compound, space group, case, functional, remark, result
one vanadium atom on a suspended hexagonal BN single layer with one boron monovacancy, -, -, rev-vdW-DF2 on r²SCAN+rVV10 geometries, not checked against measurements; leaving the opening costs more, barrier to pass through the sheet from where it lands 1.18 eV
monoclinic HfO₂, -, "complex formed by a Ti substitutional on Hf and an interstitial N atom, charge -1, at a 3-fold site of O, C1 symmetry, local vibrational mode: the only one, mainly a stretch of O-N", r²SCAN, the structure may be metastable in r2SCAN, share of the mode's kinetic energy (on the defect's N) 0.54; share of the mode's kinetic energy (on an O 1.46 Å from the defect's N) 0.42
decomposition of adsorbed Ti(NH₃)F₃ to adsorbed TiF₃ and adsorbed NH₃ on N/Ti-terminated TiN(100), -, -, optB88-vdW//rev-vdW-DF2, the same calculation in rev-vdW-DF2 missed its lab check, activation barrier from the adsorbed reactant 0.86 eV
dissociation of adsorbed EtCpH into adsorbed EtCp and H on Mo(110), -, EtCpH: 1-ethylcyclopentadiene, optB88-vdW//rev-vdW-DF2, not checked against measurements, reaction energy (each species adsorbed separately) -0.66 eV
Pca2₁ Hf₀.₅Zr₀.₅O₂ with 6.25% Ga on cation sites and 3.12% F on anion sites, -, "zero stress, single Hf₁₅Zr₁₅Ga₂O₆₂F₂ SQS, homogeneous polarization switching via Pbcm, O ions crossing the cation planes", r²SCAN+rVV10, -, volume per cation site (at the transition state) 32.56 Å³; calculated band gap (at the transition state) 4.64 eV
low-density non-crystalline InGaZnO₄ (mass density 5.53 g/cm³), -, "In atom (bonded to 6 O at 2.06 to 2.40 Å), defect-free quenched configuration #6", HSE06 on r²SCAN geometries, "such values missed their lab check, which had only other elements; a learned potential made the glass", quadrupole coupling C_Q of ¹¹⁵In 216 MHz
F at the Σ5 (001) twist grain boundary in fcc Rh, -, "substituting for Rh, 1.38 solute atoms per nm²", LAK + Landauer transport, the same calculation in r2SCAN missed its lab check on pure metals' clean boundaries; may not be converged, specific resistance added to the clean boundary's 0.040 fΩ m²; specific resistance 0.415 fΩ m²; mean electron reflection probability 49.9 %; Landauer conductance per area 1.203 ×10¹⁵ S/m²
single copper adatom on a pseudomorphic cobalt monolayer on copper (111), -, -, RPBE, not checked against measurements; the added element's arrangement is assumed, hopping diffusion barrier in the easiest direction 0.050 eV
"C–Re pair (neutral atoms, isolated)", -, "lowest state found, head-on (180° c.m. scattering), c.m. energies", scalar-relativistic r²SCAN, not checked against measurements, distance of closest approach (at 300 eV) 0.641 Å; distance of closest approach (at 1000 eV) 0.4405 Å; distance of closest approach (at 3000 eV) 0.2932 Å
"Li–Kr pair (neutral atoms, isolated)", -, for the lowest-energy unrestricted determinant found, scalar-relativistic r²SCAN, -, net number of unpaired spins (0.1 Å apart) 1; net number of unpaired spins (0.125 Å apart) 1; net number of unpaired spins (0.15 Å apart) 1; net number of unpaired spins (0.2 Å apart) 1; net number of unpaired spins (0.25 Å apart) 1; net number of unpaired spins (0.3 Å apart) 1
amorphous SiO2 with 4.1 OH per nm², -, "1-hexyne adsorbed, 1.45 nm² cell, gas at 10 Pa", transition-state theory on ωB97M-V//r²SCAN+rVV10, not checked against measurements; one patch of a glass that a learned potential made; the slab has a lower form, "log10 of the equilibrium fractional coverage by the intact molecule, ignoring reactions (250 °C) -4.6"
gaseous NbOBr⁻, -, "quartet, anion of: bromooxoniobium", ωB97X-D3(BJ), -, Hirshfeld charge on the Nb atom -0.01 e; Hirshfeld charge on the O atom -0.54 e; Hirshfeld charge on the Br atom -0.45 e; Hirshfeld spin population on the Nb atom 2.94; Hirshfeld spin population on the O atom -0.01; Hirshfeld spin population on the Br atom 0.07
Cu_6 on clean monoclinic ZrO₂(-111), -, "lowest-energy 2D structure, lying flat", r²SCAN+rVV10, -, shortest Cu-Cu distance within the cluster 2.24 Å; shortest distance to a surface O atom 1.92 Å; net Bader charge on the cluster 0.32 e; net Hirshfeld spin moment on the cluster 0.0 μB; adhesion energy against the free cluster frozen in this shape (positive if bound) 5.53 eV
an O vacancy near the interface of amorphous ZrO2 on amorphous Al2O3, -, "5.4 Å into the amorphous ZrO2 from interface 1, at a site bonded to 3 Zr", HISS, one site in one model; a lower structure may be missing; the same calculation in HSE06 missed its lab check, effective correlation energy U (charge +1) -0.27 eV
"SiMe3(NMe2) adsorbed on bare cubic TaN(100), distorted", -, "undissociated, 0.65 molecules/nm²", rev-vdW-DF2, "the same calculation in r2SCAN+rVV10 missed its lab check; the thin slab distorts; the surface is metastable, as it has a lower form; at best metastable, as a reacted form is lower in r2SCAN+rVV10", adsorption energy (negative if bound) -1.14 eV
H interstitial in amorphous In-Ga-Zn-O (In:Ga:Zn = 3:1:2), -, "mean over samples, Fermi level at the conduction band minimum, against ½H₂", HISS, "a learned potential made the glass; the activation energy is too high, to judge by measurements", lowest formation energy plus long-range migration barrier (charge +1) 0.37 eV
Si₂Ti, Fddd, lattice parameters ordered a < b < c, RPBE + defect scattering theory, not checked against measurements, "residual resistivity per at.% of excess Ti (dilute limit, with Ti on Si's site as the compensating defect) 27.2 μΩ cm"
cuprite (Cu₂O), -, interstitial Ni atom, HSE06, a lower state may be missing; a further charge may be stable; this method missed its lab check, highest stable charge 1 e; lowest stable charge 0.00 e
an isolated pair of neutral O and As atoms, -, "lowest electronic state found, head-on collision, by centre-of-mass energy", scalar-relativistic r²SCAN, not checked against measurements, distance of closest approach (at 1 eV) 1.274 Å; distance of closest approach (at 3 eV) 1.237 Å; distance of closest approach (at 10 eV) 1.149 Å; distance of closest approach (at 30 eV) 1.015 Å; distance of closest approach (at 100 eV) 0.817 Å; distance of closest approach (at 300 eV) 0.603 Å
theta-Al₂O₃, -, "vacant Al site, lowest-energy configuration for each charge state", DD-r²SCAN, a doubtful state; not checked against measurements, "lowest principal value of the elastic dipole (positive if it expands the crystal) (charge -3, Fermi level at the valence band top) -19.3 eV; middle principal value of the elastic dipole (positive if it expands the crystal) (charge -3, Fermi level at the valence band top) 2.0 eV; highest principal value of the elastic dipole (positive if it expands the crystal) (charge -3, Fermi level at the valence band top) 13.5 eV"
gaseous GeCl2(NEt2), -, name: dichloro(diethylamido)germanium, binary-encounter-Bethe (BEB) theory on Hartree-Fock orbitals with an ωB97M-V threshold, not checked against measurements; its ionization threshold is unsure, "electron-impact ionization rate coefficient (Maxwellian electrons, kT = 2 eV) 4.7e-16 m³/s; electron-impact ionization rate coefficient (Maxwellian electrons, kT = 3 eV) 3.8e-15 m³/s; electron-impact ionization rate coefficient (Maxwellian electrons, kT = 5 eV) 2.6e-14 m³/s; electron-impact ionization rate coefficient (Maxwellian electrons, kT = 10 eV) 1.4e-13 m³/s"
(0001)-oriented β-Si₃N₄ with surface concentrations of 6.0 × 10¹⁴ NH₂/cm² and 6.0 × 10¹⁴ NH/cm², -, "surface N atom (bonded to 2 H and Si, and to Hf of the adsorbate; 0.1 Å above the adsorbate-free surface's top heavy atom; one of 3 alike) beside the adsorbed product of the step N-HfCl2(NH2)* + NH3 → N-HfCl(NH2)2* + HCl (earlier: HfCl4 binds at N-H and loses Cl as HCl, then NH3 replaces the grafted group's Cl with NH2, releasing HCl), θ = 0.67 nm⁻²", HSE06 ΔSCF on r²SCAN+rVV10 geometries, "its lab check passed, but had no case like this; the product may have lower forms", "core-level N 1s binding energy (from the vacuum level of the adsorbate-free surface, calibrated to one measured line) 402.12 eV; core-level N 1s binding-energy shift (relative to the substrate's own line) 1.68 eV"
Ni/Si-terminated NiSi(111) slab with In substituted for one of its top-layer Si atoms, -, indices refer to a cell with b < a < c, r²SCAN+rVV10 on rescaled rev-vdW-DF2 geometries, the same calculation in rev-vdW-DF2 missed its lab check on pure metals, "substitution energy (In taken from gaseous InH3 minus 3/2 H2, Si returned to solid Si) -1.98 eV; segregation energy (from the like site 4.9 Å deep, negative if this site is favored) -1.21 eV"
"ZrO₂ (polar orthorhombic, No. 29) doped with Y and Nb on 6.25% and 6.25% of the cation sites respectively", -, "fully relaxed, single Zr₂₈Y₂Nb₂O₆₄ SQS", GGA-PBEsol, not checked against measurements, lattice constant a 5.262 Å; lattice constant b 5.059 Å; lattice constant c 5.080 Å